Computed values

crystal	symmetry	functional	volume scaling exponent of the magnetic moment	bulk modulus B [GPa]
NbV6Mo	Amm2	r2SCAN meta-GGA	8.58	158